Computed values

Calculations on ordered CaTe0.25Se0.75 (R3m) with r2SCAN yield a r2SCAN high-frequency relative permittivity of 3.77. With r2SCAN, we obtain for NbTiBi3O9 (P21) a r2SCAN high-frequency relative permittivity of 6.17.